Calculated properties

## SrCa₂Ti₂O₇ in I4/mmm
r2SCAN results
ΔEf: -3.39 eV/atom

## Te2O3F2 in P-1
r2SCAN+rVV10 results
ΔEf: -1.57 eV/atom

## Sc₃Cu₂Ga in P3̄m1
r2SCAN results
ΔEf: -0.41 eV/atom

## Lu₂Rh₃Al₉ in Cmcm
r2SCAN results
ΔEf: -0.87 eV/atom